Compound	Space group	Method	Formation energy [eV per atom]
CeU2O7	No. 8	r2SCAN+U	-3.44